Simulation summary

Q: What does DFT (r2SCAN) give for Ca$_{5}$CuIn$_{4}$ (P4/mmm)?
A: The calculated band gap E$_{g}$ is 0.00 eV.